| crystal | case | method | remark | result |
|---|---|---|---|---|
| bare α-Al2O3 (0001) substrate | Si atom (bonded to 4 O) of intact adsorbed Si(OEt)4, coverage 0.73 per nm² | r²SCAN ΔSCF on r²SCAN+rVV10 geometries | not checked against measurements | core-level Si 2p3/2 binding-energy shift (relative to Si bonded to 4 O in gaseous Si(OEt)4) 0.86 eV; initial-state part of the Si 2p3/2 shift (relative to Si bonded to 4 O in gaseous Si(OEt)4) 1.60 eV; final-state (screening) part of the Si 2p3/2 shift (relative to Si bonded to 4 O in gaseous Si(OEt)4) -0.74 eV |
| bare Si(100), with buckled dimers (p(2×2)) | Si atom (in C3H9OSi; bonded to O and 3 C) of reacted SiMe3(OMe) (split into C3H9OSi (on Si) and CH3 (on Si)), coverage 0.85 per nm² | PBEsol ΔSCF on r²SCAN+rVV10 geometries | not checked against measurements; other products may be lower | core-level Si 2p3/2 binding-energy shift (relative to Si bonded to O and 3 C in gaseous SiMe3(OMe)) -0.45 eV |
| bare Mo(110) | Si atom (in C4H12NSi; bonded to N and 2 C, and to 2 Mo of the surface) of reacted SiMe3(NMe2) (split into C4H12NSi (on Mo) and CH3 (on Mo)), coverage 0.89 per nm² | RPBE ΔSCF on r²SCAN+rVV10 geometries | not checked against measurements; other products may be lower | core-level Si 2p3/2 binding-energy shift (relative to Si bonded to N and 3 C in gaseous SiMe3(NMe2), after adding the adsorbate-free surface's work function) -1.03 eV |
| bare RuAl(110) surface | Si atom (in C6H15O3Si; bonded to 3 O, and to Ru of the surface) of reacted Si(OEt)4 (split into C6H15O3Si (on Al and Ru) and C2H5O (on Al and Ru)), coverage 1.00 per nm² | r²SCAN ΔSCF on r²SCAN+rVV10 geometries | not checked against measurements; other products may be lower | core-level Si 2p3/2 binding-energy shift (relative to Si bonded to 4 O in gaseous Si(OEt)4, after adding the adsorbate-free surface's work function) -1.42 eV; initial-state part of the Si 2p3/2 shift (relative to Si bonded to 4 O in gaseous Si(OEt)4, after adding the adsorbate-free surface's work function) 1.41 eV; final-state (screening) part of the Si 2p3/2 shift (relative to Si bonded to 4 O in gaseous Si(OEt)4, after adding the adsorbate-free surface's work function) -2.83 eV |
| α-cristobalite SiO2(101) with 4.9 single silanols per nm² | Si atom (in C4H12NSi; bonded to 2 H and N, and to O of the surface) of the adsorbed product of the step O-H* + SiH2(NHtBu)2 → O-SiH2(NHtBu)* + tBuNH2, coverage 0.61 per nm² | r²SCAN ΔSCF on r²SCAN+rVV10 geometries | not checked against measurements; the product may have lower forms | core-level Si 2p3/2 binding-energy shift (relative to Si bonded to 2 H and 2 N in gaseous SiH2(NHtBu)2) 1.13 eV; initial-state part of the Si 2p3/2 shift (relative to Si bonded to 2 H and 2 N in gaseous SiH2(NHtBu)2) 1.53 eV; final-state (screening) part of the Si 2p3/2 shift (relative to Si bonded to 2 H and 2 N in gaseous SiH2(NHtBu)2) -0.40 eV |
| Si3N4(0001) (β phase, NH2: 6.0 nm⁻², NH: 6.0 nm⁻²) | Si atom (in C6H15O3Si; bonded to 3 O, and to N of the surface) of the adsorbed product of the step N-H* + Si(OEt)4 → N-Si(OEt)3* + EtOH, coverage 0.67 per nm² | r²SCAN ΔSCF on r²SCAN+rVV10 geometries | not checked against measurements; the product may have lower forms | core-level Si 2p3/2 binding-energy shift (relative to Si bonded to 4 O in gaseous Si(OEt)4) -1.43 eV; initial-state part of the Si 2p3/2 shift (relative to Si bonded to 4 O in gaseous Si(OEt)4) -0.40 eV; final-state (screening) part of the Si 2p3/2 shift (relative to Si bonded to 4 O in gaseous Si(OEt)4) -1.03 eV |
| pristine (010) facet of Pnma NiSi (smallest lattice constant b) | Si atom (bonded to 3 C and N) of intact adsorbed SiMe3(NMe2), coverage 0.89 per nm² | PBEsol ΔSCF on r²SCAN+rVV10 geometries | not checked against measurements; the thin slab distorts; the surface is metastable, as it has a lower form; the hole is probably overscreened in this small cell | core-level Si 2p3/2 binding-energy shift (relative to Si bonded to N and 3 C in gaseous SiMe3(NMe2), after adding the adsorbate-free surface's work function) 0.53 eV |
| Ru(0001) surface with a 1/4 ML p(2×2) oxygen adlayer in hcp hollow sites | Si atom (bonded to 3 C and Cl) of intact adsorbed SiMe3Cl, coverage 0.99 per nm² | PBEsol ΔSCF on r²SCAN+rVV10 geometries | not checked against measurements; at best metastable, as a reacted form is lower | BE(Si 2p3/2) + Φ(adsorbate-free surface) − BE(Si 2p3/2, Si bonded to 3 C and Cl in SiMe3Cl gas) -0.51 eV |